The Ca–Ge complex ($\mathrm{Ca_{Y}}$–$\mathrm{Ge_{Y}}$) in cubic yttrium sesquioxide (charge +1, spin 1/2, on the Y site with 6 O at a mean 2.28 Å and the Y site with 6 O at a mean 2.28 Å, about C1 symmetry, nucleus: Y with 6 O at 2.19 to 2.43 Å, 2.29 Å from the atom with the most spin) was studied in HSE06 (remark: the isotropic part lacks core polarization), where its isotropic ⁸⁹Y hyperfine coupling a equals 6.64 MHz and its axial ⁸⁹Y hyperfine coupling b (A∥ = a + 2b) equals 0.15 MHz.

The Y–Y complex ($\mathrm{Y_{Zr}}$–$\mathrm{Y_{Zr}}$) in hafnium zirconate [Pc, #7] (polar orthorhombic phase, Hf and Zr in alternate (001) planes, charge -1, spin 1/2, about C1 symmetry, nucleus: Y with 7 O at 2.16 to 2.35 Å, part of the defect, 4.43 Å from the atom with the most spin) was studied in r²SCAN on HSE06 geometries (remark: this charge is never the stable one; the isotropic part lacks core polarization), where its isotropic ⁸⁹Y hyperfine coupling a equals -0.70 MHz and its axial ⁸⁹Y hyperfine coupling b (A∥ = a + 2b) equals -0.17 MHz.

O on N's site next to Y on Al's site in wurtzite AlN [P63mc] (charge 0, spin 1/2, about C1 symmetry, nucleus: Y with 4 N at 2.14 to 2.92 Å and 1 O at 2.22 Å, part of the defect, 2.99 Å from the atom with the most spin) was studied in r²SCAN on HSE06 geometries (remark: this charge is never the stable one; the isotropic part lacks core polarization), where its isotropic ⁸⁹Y hyperfine coupling a equals -68.7 MHz and its axial ⁸⁹Y hyperfine coupling b (A∥ = a + 2b) equals -12.0 MHz.

The C–Y complex ($\mathrm{C_{Al}}$–$\mathrm{Y_{Al}}$) in alpha-aluminum(III) oxide (charge 0, spin 1/2, about C1 symmetry, nucleus: Y with 7 O at 1.98 to 2.98 Å, part of the defect, 3.19 Å from the atom with the most spin) was studied in PBEsol on HSE06 geometries (remark: the isotropic part lacks core polarization), where its isotropic ⁸⁹Y hyperfine coupling a equals -10.5 MHz and its axial ⁸⁹Y hyperfine coupling b (A∥ = a + 2b) equals -0.78 MHz.

Y on Hf's site next to Y on Hf's site in HfO2 [Pca21] (charge -1, spin 1/2, about C1 symmetry, nucleus: Y with 8 O at 2.15 to 3.02 Å, part of the defect, 2.38 Å from the atom with the most spin) was studied in r²SCAN on HSE06 geometries (remark: this charge is never the stable one; the electron may be partly the host's own; the isotropic part lacks core polarization), where its isotropic ⁸⁹Y hyperfine coupling a equals 1.19 MHz and its axial ⁸⁹Y hyperfine coupling b (A∥ = a + 2b) equals -0.56 MHz.

A substitutional Y impurity in diamond (carbon) (charge +2, spin 3/2, about C3v symmetry, nucleus: Y with 12 C at 2.00 to 2.61 Å, part of the defect, 2.0 Å from the atom with the most spin) was studied in PBEsol on HSE06 geometries (remark: hardly checked against measurements for such a metal; the ground state is unsure; the orbital term is left out, and may be large; the isotropic part lacks core polarization), where its isotropic ⁸⁹Y hyperfine coupling a equals -196 MHz and its axial ⁸⁹Y hyperfine coupling b (A∥ = a + 2b) equals 3.03 MHz.

The Y–Y complex ($\mathrm{Y_{Zr}}$–$\mathrm{Y_{Zr}}$) in monoclinic zirconium(IV) oxide (charge -1, spin 1/2, about C1 symmetry, nucleus: Y with 7 O at 2.18 to 2.32 Å, part of the defect, 2.27 Å from the atom with the most spin) was studied in HSE06 (remark: this charge is never the stable one; the isotropic part lacks core polarization), where its isotropic ⁸⁹Y hyperfine coupling a equals 4.80 MHz and its axial ⁸⁹Y hyperfine coupling b (A∥ = a + 2b) equals -0.22 MHz.